(21-31) twin boundary in hcp Ti
functional: DFT-PBEsol
remark: the same calculation in r2SCAN missed its lab check; may depend on the cell's size; the boundary is a wide layer
excess energy of the grain boundary per unit area: 0.621 J/m^2

(60-61) twin boundary in WC-type TaN
functional: DFT-PBEsol
remark: not checked against measurements; a lower structure may exist
excess energy of the grain boundary per unit area: 2.440 J/m^2